Y2O3 glass, one H2O molecule, at one cell's lowest site, centred 2.17 Å from the nearest atom of the undisturbed glass, closest contact H to O 1.32 Å / rev-vdW-DF2 on r2SCAN+rVV10 geometries (remark: not checked against measurements; a learned potential made the glass; for the intact gas, which may also react with the glass) / incorporation energy E_inc (free-gas reference, negative means bound) 0.50 eV
tetragonal (P42/nmc) ZrO2 with Sc on 12.5% of the cation sites and F on 6.25% of the anion sites, stress-free, one quasi-random Zr28Sc4O60F4 cell / HSE (remark: the same calculation in r2SCAN+rVV10 missed its lab check; the tetragonal cell is distorted, and is tetragonal only on average) / mean static relative permittivity at constant strain 32.7 / minimum principal value of the static relative permittivity tensor at fixed strain 19.8 / intermediate principal low-frequency dielectric constant at constant strain, ionic plus electronic 33.5 / greatest principal value of the static relative permittivity tensor at zero strain change 44.8
splitting of Ge(OH)3-OSi(OH)3 (model cluster for the oxide of SiGe) at its Ge–O bond by HF together with H3O⁺ in aqueous medium, 3 further explicit waters, etchant at 1 mol/L, its parts already together, associative path / PBE0-D3(BJ)/SMD//B3LYP-D4 (remark: this method missed its lab check) / free energy of the pre-reaction complex with respect to the isolated reactants at 25 °C 17.9 kJ/mol / Gibbs free energy of the first transition state (Ge-F bond formation and H transfer) relative to the separated reactants at 25 °C 32.0 kJ/mol / G_rel of the 1st intermediate (adduct, T = 25 °C, referenced to separated reactants) 20.8 kJ/mol / free energy of the hydrogen-transfer transition state TS2 with respect to the isolated reactants at 25 °C 23.4 kJ/mol / G(INT2, adduct) − G(separated reactants) at 25 °C 20.3 kJ/mol / Gibbs free energy of TS3 (Ge-O bond cleavage) relative to the separated reactants at 25 °C 24.6 kJ/mol
free pair of neutral neon and germanium atoms, lowest electronic state found, head-on collision, by centre-of-mass energy / scalar-relativistic CCSD(T) (remark: not checked against measurements) / turning-point distance for a collision energy of 1 eV 1.938 Å / turning-point distance for a collision energy of 3 eV 1.639 Å / turning-point distance for a collision energy of 10 eV 1.340 Å / turning-point distance for a collision energy of 30 eV 1.100 Å / turning-point distance for a collision energy of 100 eV 0.863 Å / turning-point distance for a collision energy of 1000 eV 0.4296 Å
electron-attachment-induced cleavage of vapor-phase ReF5 into neutral ReF4 and the atomic fluorine anion / CCSD(T)//ωB97X-D3(BJ) (remark: not checked against measurements) / thermodynamic threshold (T = 0 K) 0.63 eV
pyrrolidine adsorbed on bare Cu(111), coverage 1.14 per nm², intact / vdW-DF2 / shortest bond length between an N atom of the adsorbate and an Cu atom of the surface 2.27 Å
cleavage of adsorbed CH3CH(CH3)OH into adsorbed CH3CH(CH3)O and one H adatom on the Si-terminated (021) face of TiSi2 in the C49 structure (lattice constants ordered a < c < b) / RPBE//rev-vdW-DF2 / reaction barrier measured from the adsorbed reactant 0.78 eV / transition-state level on the energy profile, with the gas-phase reactant as zero 0.73 eV
elementary step Nb(CH3O)* + H* → Nb* + CH3OH* on NbSi2(10-12) with Si termination / harmonic transition-state theory on r2SCAN+rVV10//rev-vdW-DF2 (remark: the same calculation in rev-vdW-DF2 missed its lab check on barriers; the surface itself rearranges; a much lower path may exist) / log10 of the reverse rate coefficient in s⁻¹ per surface site at 300 °C, for unit coverages of the reacting species 6.4
a-InGaZnO4 model prepared by cooling at 270 K/ps, O atom (bonded to 2 In and 2 Zn; 3.45 Å from the defect) at interstitial H (charge -1; as H on metal; nearest metals Ga at 1.6 Å, Zn at 2.5 Å, Zn at 2.8 Å, Ga at 3.1 Å and Ga at 3.2 Å) / r²SCAN (remark: not checked against measurements; a learned potential made the glass; usually not the lowest form at this charge; without the cell's charged background, about 0.2 eV higher per unit of positive charge; with the core hole its sign may differ) / initial-state O 1s core-level binding energy shift relative to the O average in the defect-free film -0.03 eV / initial-state chemical shift of the O 1s XPS binding energy from the same atom's defect-free value -0.08 eV
diamond cubic Si (Fd-3m, #227), interstitial Si, charge +1, spin 1/2, about C3v symmetry, nucleus: Si with 4 Si at 2.35 to 2.39 Å, 5.19 Å from the atom with the most spin / HSE (remark: this charge is never the stable one; rough, as it's sensitive to the k-mesh; the isotropic part lacks core polarization) / weakest principal silicon-29 hyperfine coupling -8.74 MHz / ²⁹Si hyperfine parameter A_2 (principal values ordered by magnitude) -8.74 MHz / ²⁹Si principal hyperfine coupling constant of largest magnitude -14.0 MHz
free pair of neutral silicon and xenon atoms, lowest electronic state found, relative to the separate atoms / scalar-relativistic CCSD(T) (remark: not checked against measurements) / interaction energy at a separation of 1 Å 146.8 eV / interaction energy at a separation of 1.1 Å 103.5 eV / interaction energy at a separation of 1.2 Å 73.69 eV / interaction energy at a separation of 1.3 Å 52.33 eV / interaction energy at a separation of 1.4 Å 36.85 eV / interaction energy at a separation of 1.5 Å 25.73 eV
SiGe (F-43m) with Sn on 0.926% of the Ge sites (2.2×10²⁰ cm⁻³), ordered alloy, periodic array of neutral dopants, at the undoped r2SCAN lattice, no spin-orbit coupling / LAK on r2SCAN geometries (remark: the same calculation in HSE06 missed its lab check) / calculated bandgap shift upon doping, measured between the host-like band edges -0.007 eV
gas-phase reaction [SnH2]2 → 2 SnH2 / r2SCAN-D4//PBE0-D3(BJ) (remark: not checked against measurements) / dissociation enthalpy at 298 K 173.1 kJ/mol
bare TiN(100) slab, reaction [C6H6N]* + Ru(PhEt)(Et-chd) → [C6H6N]Ru(PhEt)* + Et-chd (Ru(PhEt)(Et-chd) = (1-ethyl-1,4-cyclohexadiene)(ethylbenzene)ruthenium) at a full inhibitor layer of aniline (bound by aniline → C6H6N* + ½ H2; 4.5 per nm²), 1.78 nm² cell, gas at 10 Pa / transition-state theory on rev-vdW-DF2//r2SCAN+rVV10 (remark: not checked against measurements; from a constrained structure, not a true saddle; its electronic state is in doubt; with estimated vibrations) / log10 of the first-order rate constant for reaction of the adsorbed species, in s⁻¹, at 250 °C -48.5
solid Cd(C8H20N2)(hfac)2 (C8H20N2 has SMILES CCN(C)CCN(C)CC), molecular crystal, space group P21/c, 4 formula units per primitive cell, an ordered model of a disordered crystal / PBE0-D4//rev-vdW-DF2 (remark: the same calculation in rev-vdW-DF2 missed its lab check on differences between like compounds) / static energy of sublimation ΔE_sub, phonons and molecular vibrations excluded 114.3 kJ/mol / latent heat of sublimation at 298 K, estimated by subtracting 2RT from the static energy 109.4 kJ/mol / DFT-D4 dispersion term in the electronic sublimation energy 117.1 kJ/mol
interface model of monoclinic HfO2(001) on a-SiO2, Hf atom (bonded to 7 O at 2.04 to 2.43 Å; 2.5 Å from the defect's centre; 0.7 Å into the monoclinic HfO2 from the interface) at interstitial H (charge +1; 0.4 Å into the amorphous SiO2 from the interface) in a stack / r2SCAN ΔSCF on HSE06 geometries (remark: atoms' shifts narrowly missed their lab check; one small model of the interface; the frozen core made Hf's shifts 21% too large in test molecules) / Hf 4f CLS vs. the same atom with the defect absent 0.73 eV
a shorted capacitor of polar (Pca21) Hf0.5Zr0.5O2 (001) between RuAl(110) electrodes, 8 cation planes thick, ordered alloy, CsCl-type RuAl strained to fit the film, abrupt single-domain model, polarization counted from cubic fluorite, planes counted from the interface that the polarization points away from / r2SCAN+rVV10 (remark: not checked against measurements) / Fermi-level density of states of cation layer 1 0.062 per eV per cation / Fermi-level density of states of cation layer 2 0.0030 per eV per cation / Fermi-level density of states of cation layer 3 0.00022 per eV per cation / Fermi-level density of states of cation layer 4 1.8e-05 per eV per cation / Fermi-level density of states of cation layer 5 3.4e-05 per eV per cation / Fermi-level density of states of cation layer 6 0.00042 per eV per cation
amorphous In-Ga-Zn oxide (In:Ga:Zn = 5:1:3), O atom (neighbours Zn at 1.94 Å (which has 4 O), In at 2.16 Å (6 O), In at 2.17 Å (6 O), In at 2.23 Å (6 O)), defect-free, quenched sample 4, 1 eV broadening, energy scale calibrated to ZnO's measured peak / LAK with a full core hole on r2SCAN geometries (remark: such values missed their lab check; a learned potential made the glass) / rising-edge energy at 0.25 Mb in the O K-edge absorption spectrum 532.15 eV / intensity-weighted mean energy of the O K-edge absorption (528–548 eV) 538.01 eV / photon energy of the 1st of 2 absorption maxima at the oxygen K edge 534.1 eV / O K-edge absorption peak energy (2nd of 2 peaks) 538.9 eV
the third transition state in the aqueous cleavage of the Ge-Si bond of Ge(OSiH3)2(SiH3)-SiH3 (a cluster model of SiGe under its native oxide) by F⁻, 3 further explicit waters, etchant at 1 mol/L, associative path; at this point: H transfer / B3LYP-D4/C-PCM / Ge-Si bond distance (bond to the leaving group) 4.217 Å / absolute value of the imaginary frequency 718 cm-1
the gas-phase reaction InH2(NEtMe) → InH + HNEtMe / CCSD(T)//PBE0-D3(BJ) (remark: not checked against measurements) / Δ‡H at 298 K (one step) 185.5 kJ/mol
dissociative attachment of a free electron to Al(GeH3)Cl2 (gas phase, products Al(GeH3)Cl⁻ and Cl) / ωB97M-V//ωB97X-D3(BJ) (remark: not checked against measurements) / thermodynamic threshold (T = 0 K) 2.94 eV
otherwise H-passivated Si(001)-2×1 surface, reaction SiHCl3(g) → SiCl3* + H* (dissociative adsorption) at the two atoms of one dimer (bare Ge and bare Ge), 2.36 nm² cell / r2SCAN+rVV10 / d(Si–Ge) at the TS (bond formed) 2.90 Å / d(H–Ge) at the TS (bond formed) 1.79 Å / transition-state interatomic distance of the Si–H bond broken in the reaction 1.59 Å / lower-bound estimate of the transition structure's imaginary frequency 101 cm-1
amorphous mixed oxide of indium, gallium and zinc in the atomic proportions 2:1:1, O atom (bonded to 4 In at 2.17 to 2.26 Å), defect-free, quenched sample 3 / HSE06 on r2SCAN geometries (remark: such values missed their lab check; a learned potential made the glass) / ¹⁷O quadrupole coupling constant (C_Q) 2.84 MHz
In-Zn-O in the amorphous phase (In:Zn at. ratio 1:1), O atom (bonded to 3 In and 1 Zn; 2.82 Å from the defect) at an O vacancy holding one H (charge +1; as H on metal; the missing O was bonded to 3 In and 1 Zn; nearest metals Zn at 1.9 Å, In at 2.2 Å, In at 2.6 Å, In at 2.7 Å and Zn at 2.7 Å) / r²SCAN (remark: not checked against measurements; a learned potential made the glass; without the cell's charged background, about 0.2 eV higher per unit of positive charge; with the core hole its sign may differ) / initial-state O 1s core-level binding energy shift relative to the O average in the defect-free film -0.11 eV / initial-state chemical shift of the O 1s XPS binding energy from the same atom's defect-free value 0.05 eV